| Formula | Space group | Functional | Remark | Result |
|---|---|---|---|---|
| chromium antimony trisulfide | Pnma | DFT (r2SCAN) | - | maximum spin polarization of the current over all directions 0.00 %; maximal altermagnetic spin-splitting energy 0.00 eV; average altermagnetic spin splitting 0.000 eV; energy of the lowest non-altermagnetic order relative to the lowest altermagnetic order -3.1 meV per magnetic atom |
| Ce2MnSe4 | P2_1 | DFT (r2SCAN) | not an altermagnet, but too close in energy to one to be ranked | maximum spin polarization of the current over all directions 0.00 %; maximal altermagnetic spin-splitting energy 0.00 eV; average altermagnetic spin splitting 0.000 eV |
| CoNbTc | Imma | DFT (r2SCAN) | - | maximum spin polarization of the current over all directions 20 %; maximal altermagnetic spin-splitting energy 0.99 eV; average altermagnetic spin splitting 0.187 eV; energy of the lowest non-altermagnetic order relative to the lowest altermagnetic order 41.4 meV per magnetic atom |
| MnTiO4 | I41md | DFT (r2SCAN) | not an altermagnet | maximum spin polarization of the current over all directions 0.00 %; maximal altermagnetic spin-splitting energy 0.00 eV; average altermagnetic spin splitting 0.000 eV |
| Al5Fe4 | I4/mmm | DFT (r2SCAN) | not an altermagnet | maximum spin polarization of the current over all directions 0.00 %; maximal altermagnetic spin-splitting energy 0.00 eV; average altermagnetic spin splitting 0.000 eV |
| NaLi2Ni(CO3)(PO4) | P21 | r2SCAN+U | not an altermagnet | maximum spin polarization of the current over all directions 0.00 %; maximal altermagnetic spin-splitting energy 0.00 eV; average altermagnetic spin splitting 0.000 eV |
| tetragonal spinel iron chromite | - | r2SCAN+U | - | maximum spin polarization of the current over all directions 0.00 %; maximal altermagnetic spin-splitting energy 0.00 eV; average altermagnetic spin splitting 0.000 eV; energy of the lowest non-altermagnetic order relative to the lowest altermagnetic order -6.6 meV per magnetic atom |
| Co4Ga8Ir | P4/mmm | DFT (r2SCAN) | - | maximum spin polarization of the current over all directions 17 %; maximal altermagnetic spin-splitting energy 0.60 eV; average altermagnetic spin splitting 0.084 eV; energy of the lowest non-altermagnetic order relative to the lowest altermagnetic order 16.9 meV per magnetic atom |
| NiO3V | Cc | r2SCAN+U | not an altermagnet | maximum spin polarization of the current over all directions 0.00 %; maximal altermagnetic spin-splitting energy 0.00 eV; average altermagnetic spin splitting 0.000 eV |
| Ca7Cu17O24 | Pmm2 | r2SCAN+U | not an altermagnet | maximum spin polarization of the current over all directions 0.00 %; maximal altermagnetic spin-splitting energy 0.00 eV; average altermagnetic spin splitting 0.000 eV |
| molybdenum oxytribromide | P4_2nm | r2SCAN+U+rVV10 | - | maximum spin polarization of the current over all directions 0.00 %; maximal altermagnetic spin-splitting energy 0.00 eV; average altermagnetic spin splitting 0.000 eV; energy of the lowest non-altermagnetic order relative to the lowest altermagnetic order 0.0 meV per magnetic atom |
| cupric oxide | C2/c | r2SCAN+U | not an altermagnet | maximum spin polarization of the current over all directions 0.00 %; maximal altermagnetic spin-splitting energy 0.00 eV; average altermagnetic spin splitting 0.000 eV |
| Cr2Br3Cl3 | R32 | r2SCAN+U | not an altermagnet | maximum spin polarization of the current over all directions 0.00 %; maximal altermagnetic spin-splitting energy 0.00 eV; average altermagnetic spin splitting 0.000 eV |
| SrGaRuO5 | C2/c | DFT (r2SCAN) | not an altermagnet | maximum spin polarization of the current over all directions 0.00 %; maximal altermagnetic spin-splitting energy 0.00 eV; average altermagnetic spin splitting 0.000 eV |
| NaO12Ru3Sr4 | P2_1/c | DFT (r2SCAN) | - | maximum spin polarization of the current over all directions 0.00 %; maximal altermagnetic spin-splitting energy 0.00 eV; average altermagnetic spin splitting 0.000 eV; energy of the lowest non-altermagnetic order relative to the lowest altermagnetic order -5.5 meV per magnetic atom |
| C2Er2FeNi | P4_2/mmc | DFT (r2SCAN) | - | maximum spin polarization of the current over all directions 62 %; maximal altermagnetic spin-splitting energy 0.88 eV; average altermagnetic spin splitting 0.115 eV; energy of the lowest non-altermagnetic order relative to the lowest altermagnetic order 5.2 meV per magnetic atom |
| CuF7LiV | C2/c | r2SCAN+U | not an altermagnet, but too close in energy to one to be ranked | maximum spin polarization of the current over all directions 0.00 %; maximal altermagnetic spin-splitting energy 0.00 eV; average altermagnetic spin splitting 0.000 eV |
| Mo2O5V | Cc | r2SCAN+U | not an altermagnet, but too close in energy to one to be ranked | maximum spin polarization of the current over all directions 0.00 %; maximal altermagnetic spin-splitting energy 0.00 eV; average altermagnetic spin splitting 0.000 eV |
| DyFe6Ga6 | Immm | DFT (r2SCAN) | not an altermagnet | maximum spin polarization of the current over all directions 0.00 %; maximal altermagnetic spin-splitting energy 0.00 eV; average altermagnetic spin splitting 0.000 eV |
| NiCr2S4 | C2/m | DFT (r2SCAN) | - | maximum spin polarization of the current over all directions 0.00 %; maximal altermagnetic spin-splitting energy 0.00 eV; average altermagnetic spin splitting 0.000 eV |
| Br6K2Mo | P4/mnc | r2SCAN+U+rVV10 | - | maximum spin polarization of the current over all directions 0.00 %; maximal altermagnetic spin-splitting energy 0.00 eV; average altermagnetic spin splitting 0.000 eV; energy of the lowest non-altermagnetic order relative to the lowest altermagnetic order -0.3 meV per magnetic atom |
| CuO2Pd | I4_122 | r2SCAN+U | not an altermagnet | maximum spin polarization of the current over all directions 0.00 %; maximal altermagnetic spin-splitting energy 0.00 eV; average altermagnetic spin splitting 0.000 eV |
| MnMo2O7 | C2/c | DFT (r2SCAN) | not an altermagnet | maximum spin polarization of the current over all directions 0.00 %; maximal altermagnetic spin-splitting energy 0.00 eV; average altermagnetic spin splitting 0.000 eV |
| Mn2O(AsO4) | C2/c | r2SCAN+U | not an altermagnet, but too close in energy to one to be ranked | maximum spin polarization of the current over all directions 0.00 %; maximal altermagnetic spin-splitting energy 0.00 eV; average altermagnetic spin splitting 0.000 eV |
| O6V2Zr | Cm | r2SCAN+U | not an altermagnet | maximum spin polarization of the current over all directions 0.00 %; maximal altermagnetic spin-splitting energy 0.00 eV; average altermagnetic spin splitting 0.000 eV |
| CoO4Te | P2_1/c | DFT (r2SCAN) | - | maximum spin polarization of the current over all directions 0.00 %; maximal altermagnetic spin-splitting energy 0.00 eV; average altermagnetic spin splitting 0.000 eV; energy of the lowest non-altermagnetic order relative to the lowest altermagnetic order -9.2 meV per magnetic atom |
| Gd3In5O12 | Ia-3d | DFT (r2SCAN) | not an altermagnet, but too close in energy to one to be ranked | maximum spin polarization of the current over all directions 0.00 %; maximal altermagnetic spin-splitting energy 0.00 eV; average altermagnetic spin splitting 0.000 eV |
| Ni2O3 | Fddd | r2SCAN+U | not an altermagnet | maximum spin polarization of the current over all directions 0.00 %; maximal altermagnetic spin-splitting energy 0.00 eV; average altermagnetic spin splitting 0.000 eV |
| cobalt(II) oxide | P4_2/mnm | r2SCAN+U | not an altermagnet | maximum spin polarization of the current over all directions 0.00 %; maximal altermagnetic spin-splitting energy 0.00 eV; average altermagnetic spin splitting 0.000 eV |
| Mg11Ti4O16 | C2 | r2SCAN+U | not an altermagnet | maximum spin polarization of the current over all directions 0.00 %; maximal altermagnetic spin-splitting energy 0.00 eV; average altermagnetic spin splitting 0.000 eV |
| InO3V | Cc | r2SCAN+U | not an altermagnet | maximum spin polarization of the current over all directions 0.00 %; maximal altermagnetic spin-splitting energy 0.00 eV; average altermagnetic spin splitting 0.000 eV |
| Cu6O8Sr | Fm-3m | DFT (r2SCAN) | - | maximum spin polarization of the current over all directions 0.00 %; maximal altermagnetic spin-splitting energy 0.00 eV; average altermagnetic spin splitting 0.000 eV; energy of the lowest non-altermagnetic order relative to the lowest altermagnetic order -2.2 meV per magnetic atom |